Simulation summary

Calculations on the point defect Sb(Se) in monoclinic InCu2SeS2 in Cc, #9 (1/6 substitution) with BEEF-vdW (remark: doubtful: it includes the strain energy of another functional's geometry) yield a substitution energy E_sub of 1.0 eV.
Calculations on the point defect La(Sc) in monoclinic Rh4Sc in C2/m, #12 (1/6 substitution) with AM05 (remark: doubtful: it includes the strain energy of another functional's geometry) yield a substitution energy E_sub of 1.6 eV.
With DFT-PBEsol, we obtain for the point defect H(O) in spinel Ni2GeO4 (1/16 substitution) a substitution energy E_sub of 2.9 eV.
With DFT-PBEsol, we obtain for Sb substituting for Te in Te in Pm-3m (1 in 64) (remark: doubtful) a substitution energy E_sub of -0.1 eV.
Calculations on the point defect Se(As) (site 1 of 3) in orthorhombic Ga7BAs4Sb4 in Amm2, #38 (1/8 substitution) with DFT-r2SCAN (remark: doubtful) yield a substitution energy E_sub of 0.4 eV.
With r2SCAN+rVV10, we obtain for the point defect Li(Ti) in tetragonal TiSrO3 (1/8 substitution) a substitution energy E_sub of 10.8 eV.
With rev-vdW-DF2, we obtain for the point defect Sb(Te) (site 3 of 3) in monoclinic ordered HfS1.25Te0.75 in Pm, #6 (1/6 substitution) (remark: doubtful: it includes the strain energy of another functional's geometry) a substitution energy E_sub of 1.4 eV.
With DFT-r2SCAN, we obtain for the point defect Ga(Sn) (site 2 of 4) in monoclinic Sn7Ru2La3 in P2/m, #10 (1/14 substitution) a substitution energy E_sub of 0.2 eV.
With r2SCAN+rVV10, we obtain for the point defect Sb(Pt) (site 1 of 2) in monoclinic Pt3SnSe8 in C2/m, #12 (1/6 substitution) (remark: doubtful: it includes the strain energy of another functional's geometry) a substitution energy E_sub of 1.0 eV.
With vdW-DF2, we obtain for the point defect Re(Mo) (12-fold site) in monoclinic Al8Mo3 in C2/m, #12 (1/9 substitution) (remark: doubtful: it includes the strain energy of another functional's geometry) a substitution energy E_sub of 0.6 eV.
Calculations on the point defect Al(Si) (site 2 of 2) in hexagonal Mg2Si in P-62m, #189 (1/18 substitution) with optB88-vdW (remark: doubtful: it includes the strain energy of another functional's geometry) yield a substitution energy E_sub of 0.5 eV.
Calculations on Ge substituting for Si in Cu2HgSiS2Se2 in Fmm2 (1 in 4) with r2SCAN+rVV10 yield a substitution energy E_sub of 0.7 eV.
Calculations on Pb substituting for Sn in PdAgSn4 in P4/mmm (1 in 16) with r2SCAN+SOC (remark: doubtful: it includes the strain energy of another functional's geometry) yield a substitution energy E_sub of 0.1 eV.
With MACE-MPA-0 (machine-learned potential), we obtain for the point defect Sc(Zr) (next to 4 Mg and 8 Zr) in tetragonal ordered Mg0.5Zn0.5Zr2 in P4/mmm, #123 (1/16 substitution) a substitution energy E_sub of -0.1 eV.
With DFT-PBEsol, we obtain for Sb substituting for As (next to 2 Ga and 2 In) in InGa3PAs3 in P1 (1 in 12) a substitution energy E_sub of 0.7 eV.
Calculations on Ta substituting for V in Rb2VCl5Br in I4mm (1 in 4) with MACE-MPA-0 (machine-learned potential) yield a substitution energy E_sub of -1.6 eV.
Calculations on the point defect Pd(Ti) in 1T-TiS2 (1/9 substitution) with DFT-HSE06 (remark: doubtful: it includes the strain energy of another functional's geometry) yield a substitution energy E_sub of 4.1 eV.
Calculations on the point defect As(N) (site 3 of 4) in monoclinic Al2InN2P in Cm, #8 (1/12 substitution) with DFT-r2SCAN yield a substitution energy E_sub of 1.6 eV.
With DFT-PBEsol, we obtain for the point defect Mo(Si) in cubic Si in Ia-3, #206 (1/64 substitution) a substitution energy E_sub of 1.7 eV.
With DFT (LDA), we obtain for Al substituting for Zn (site 2 of 3) in CaMg2Zn9 in C2/m (1 in 27) (remark: doubtful: it includes the strain energy of another functional's geometry) a substitution energy E_sub of 0.2 eV.
With DFT-PBEsol, we obtain for the point defect Fe(Mg) in bridgmanite (MgSiO3) in Pnma, #62 (1/8 substitution) a substitution energy E_sub of 4.6 eV.
With TM, we obtain for the point defect Ta(Ti) in rhombohedral SnB2TiO6 in R-3, #148 (1/4 substitution) (remark: doubtful: it includes the strain energy of another functional's geometry) a substitution energy E_sub of 1.9 eV.
Calculations on the point defect Nb(Ti) in cubic Al16Pt7Ti6 in Fm-3m, #225 (1/6 substitution) with rMS-RPBEl (remark: doubtful: it includes the strain energy of another functional's geometry) yield a substitution energy E_sub of 0.4 eV.
Calculations on the point defect Re(Si) (4-fold site) in benitoite-type BaSi4O9 (1/8 substitution) with DFT-PBEsol yield a substitution energy E_sub of 6.8 eV.